Calculated properties

## amorphous HfO2 with 6.7 OH per nm², tris(cyclopentadienyl)lanthanum adsorbed on a full inhibitor layer of butanethiol (bound by BuSH + OH* → C4H9S* + H2O; 3.3 per nm²), less one molecule per cell,, 1.19 nm² cell
r2SCAN+rVV10 results
remark: one patch of a glass that a learned potential made
shortest distance from the molecule's La to the surface's O: 2.63 Å
height of the precursor's La above the undisturbed layer's top heavy atom: 0.6 Å
net Bader charge of the adsorbed molecule: 0.00 e